First-principles data

Task: estimate the HSE06 result for Mo on W's site beside O on Se's site in free-standing monolayer 2H-WSe2 (remark: such sites, shapes and spins missed their lab check).
Answer: nearest-neighbour Mo–O distance in charge state -1 2.07 Å, net Bader charge of Mo in the -1 charge state 1.19 e, nearest-neighbour O–W distance in charge state -1 2.03 Å and net Bader charge of O in the -1 charge state -1.14 e